{"compound": "chromium(III) oxide", "space_group": "R-3c", "method": "BLYP", "remark": "the highest polar mode's", "zone-center TO phonon frequency [cm⁻¹]": 562}
{"compound": "Ba2YCu4O8", "space_group": "Cmmm", "method": "r2SCAN0", "calculated band-gap energy [eV]": 2.19}